| Crystal | Case | Functional | Remark | E_B(Hf 4f7/2) − E_B(substrate Hf 4f7/2) [eV] |
|---|---|---|---|---|
| amorphous HfO2 with a surface fluorine density of 6.7 nm⁻² | surface Hf atom (bonded to 3 O and 3 F, and to F of the adsorbate; 2.7 Å below the adsorbate-free surface's top heavy atom) beside intact adsorbed HF, at a coverage of 0.84/nm² | HSE06 ΔSCF on r²SCAN+rVV10 geometries | its lab check passed, but had no case like this; one small patch, and a learned potential made the glass; the surface is metastable, as it has a lower form; at best metastable, as a reacted form is lower; a bond of the surface opens; less sure for a transition metal in a compound | 0.85 |